r²SCAN predicts that Nb1 Pt6 V1 (P4/mmm) has a Nb-site V$_{zz}$ of 0.20 ×10²¹ V/m², an absolute value of the nuclear quadrupole coupling constant of niobium of 1.52 MHz and a highest Nb NQR frequency of 0.253 MHz.

r²SCAN gives Ca2Pt3AuAl4 (P-4m2) an Au-site V$_{zz}$ of 15.5 ×10²¹ V/m² and a η of the EFG at Au of 0.00.

r²SCAN predicts that BaLaAu$_{2}$ (P4/mmm) has an Au-site V$_{zz}$ of -9.16 ×10²¹ V/m², a η of the EFG at Au of 0.00, an absolute value of the nuclear quadrupole coupling constant of gold of 121 MHz and a highest Au NQR frequency of 60.6 MHz.

r²SCAN predicts that Ca$_{2}$PtAuAl$_{4}$ (Amm2) has a Pt-site V$_{zz}$ of 11.4 ×10²¹ V/m², a η of the EFG at Pt of 0.85, an Au-site V$_{zz}$ of -9.55 ×10²¹ V/m², a η of the EFG at Au of 0.71, an absolute value of the nuclear quadrupole coupling constant of gold of 126 MHz and a highest Au NQR frequency of 68.2 MHz.

r²SCAN predicts that NiIr (C2/m) has an Ir-site V$_{zz}$ of 6.21 ×10²¹ V/m² and a η of the EFG at Ir of 0.78.

r²SCAN gives Ba$_{4}$SrIr (C2/c) a Sr-site V$_{zz}$ of -0.81 ×10²¹ V/m², a η of the EFG at Sr of 0.48, an absolute value of the nuclear quadrupole coupling constant of strontium of 5.98 MHz, a highest Sr NQR frequency of 0.978 MHz, an Ir-site V$_{zz}$ of 7.55 ×10²¹ V/m² and a η of the EFG at Ir of 0.64.

r²SCAN predicts that Gd$_{2}$Ir$_{2}$Cu (Immm) has an Ir-site V$_{zz}$ of -34.3 ×10²¹ V/m² and a η of the EFG at Ir of 0.85.

r²SCAN+rVV10 gives Ag2PbOsCl8 (P2/m) an Os-site V$_{zz}$ of 16.0 ×10²¹ V/m² and a η of the EFG at Os of 0.79.

r²SCAN predicts that La3Au2 (C2/m) has an Au-site V$_{zz}$ of 29.4 ×10²¹ V/m², a η of the EFG at Au of 0.50, an absolute value of the nuclear quadrupole coupling constant of gold of 389 MHz and a highest Au NQR frequency of 203 MHz.

r²SCAN gives ScNi$_{2}$Ir (P4/mmm) an Ir-site V$_{zz}$ of -12.4 ×10²¹ V/m², a η of the EFG at Ir of 0.00, an absolute value of the nuclear quadrupole coupling constant of iridium of 244 MHz and a highest Ir NQR frequency of 122 MHz.

r²SCAN predicts that FePd$_{9}$Au$_{2}$ (P4/mmm) has an Au-site V$_{zz}$ of 1.69 ×10²¹ V/m², a η of the EFG at Au of 0.00, an absolute value of the nuclear quadrupole coupling constant of gold of 22.3 MHz and a highest Au NQR frequency of 11.1 MHz.

r²SCAN gives La$_{2}$ReOs$_{2}$B$_{5}$ (C2) an Os-site V$_{zz}$ of -12.7 ×10²¹ V/m², a η of the EFG at Os of 0.82, an absolute value of the nuclear quadrupole coupling constant of osmium of 263 MHz and a highest Os NQR frequency of 146 MHz.

r²SCAN+rVV10 gives BaSrPt (P3m1) a Pt-site V$_{zz}$ of -0.45 ×10²¹ V/m² and a η of the EFG at Pt of 0.00.

r²SCAN gives Sc$_{2}$TiAuN (P4/mmm) an Au-site V$_{zz}$ of 5.54 ×10²¹ V/m², a η of the EFG at Au of 0.00, an absolute value of the nuclear quadrupole coupling constant of gold of 73.3 MHz and a highest Au NQR frequency of 36.7 MHz.

r²SCAN gives Mg$_{2}$Pt$_{2}$Ga$_{3}$ (C2/m) a Pt-site V$_{zz}$ of 11.5 ×10²¹ V/m² and a η of the EFG at Pt of 0.93.

r²SCAN gives Ti$_{5}$VAu$_{2}$ (P-4m2) an Au-site V$_{zz}$ of 3.79 ×10²¹ V/m² and a η of the EFG at Au of 0.33.

r²SCAN predicts that Mg$_{3}$IrPd$_{2}$Ga$_{3}$ (P-62m) has an Ir-site V$_{zz}$ of 17.2 ×10²¹ V/m² and a η of the EFG at Ir of 0.00.

r²SCAN predicts that Sr2Pd3PtIn4 (P-4m2) has a Pt-site V$_{zz}$ of 16.7 ×10²¹ V/m² and a η of the EFG at Pt of 0.00.

r²SCAN gives Sc$_{2}$RhIrIn$_{4}$ (Amm2) an Ir-site V$_{zz}$ of 12.2 ×10²¹ V/m², a η of the EFG at Ir of 0.97, an absolute value of the nuclear quadrupole coupling constant of iridium of 241 MHz and a highest Ir NQR frequency of 138 MHz.

r²SCAN+rVV10 gives TlHgSnBr$_{5}$ (C2/c) a Hg-site V$_{zz}$ of -10.0 ×10²¹ V/m², a η of the EFG at Hg of 0.09, an absolute value of the nuclear quadrupole coupling constant of mercury of 93.7 MHz and a highest Hg NQR frequency of 46.9 MHz.

r²SCAN predicts that Ag$_{4}$AuGa$_{4}$ (I4/mmm) has an Au-site V$_{zz}$ of -6.07 ×10²¹ V/m², a η of the EFG at Au of 0.00, an absolute value of the nuclear quadrupole coupling constant of gold of 80.2 MHz and a highest Au NQR frequency of 40.1 MHz.

r²SCAN predicts that Ca$_{2}$ScIrO$_{6}$ (C2/m) has an Ir-site V$_{zz}$ of 9.18 ×10²¹ V/m², a η of the EFG at Ir of 0.12, an absolute value of the nuclear quadrupole coupling constant of iridium of 181 MHz and a highest Ir NQR frequency of 90.8 MHz.

r²SCAN gives Pt2TlSn (Pmmn) a Pt-site V$_{zz}$ of -29.6 ×10²¹ V/m² and a η of the EFG at Pt of 0.07.

r²SCAN gives Fe$_{3}$Ir$_{2}$ (C2/m) an Ir-site V$_{zz}$ of -6.03 ×10²¹ V/m², a η of the EFG at Ir of 0.27, an absolute value of the nuclear quadrupole coupling constant of iridium of 119 MHz and a highest Ir NQR frequency of 60.2 MHz.

r²SCAN+rVV10 gives Ge$_{2}$IrTe$_{2}$Se$_{2}$ (C2/m) an Ir-site V$_{zz}$ of 8.88 ×10²¹ V/m² and a η of the EFG at Ir of 0.30.

r²SCAN predicts that Y$_{2}$ZrIr$_{2}$In$_{3}$ (Amm2) has an Ir-site V$_{zz}$ of 27.2 ×10²¹ V/m², a η of the EFG at Ir of 0.62, an absolute value of the nuclear quadrupole coupling constant of iridium of 536 MHz and a highest Ir NQR frequency of 285 MHz.

r²SCAN gives Nb$_{2}$IrB$_{2}$ (P4/mbm) an Ir-site V$_{zz}$ of -5.84 ×10²¹ V/m² and a η of the EFG at Ir of 0.00.

r²SCAN gives Mn4NiAuN2 (P-6m2) an Au-site V$_{zz}$ of 5.29 ×10²¹ V/m² and a η of the EFG at Au of 0.79.

r²SCAN predicts that CaPd3Pt2 (P6/mmm) has a Pd-site V$_{zz}$ of -0.58 ×10²¹ V/m² and a η of the EFG at Pd of 0.52.

r²SCAN+rVV10 gives RbAuPaTe$_{3}$ (Cmcm) an Au-site V$_{zz}$ of -4.96 ×10²¹ V/m² and a η of the EFG at Au of 0.05.

r²SCAN gives CuAuAl (C2/m) an Au-site V$_{zz}$ of 13.6 ×10²¹ V/m² and a η of the EFG at Au of 0.62.

r²SCAN gives MgAu$_{2}$Zn$_{4}$ (R-3m) an Au-site V$_{zz}$ of 9.47 ×10²¹ V/m² and a η of the EFG at Au of 0.00.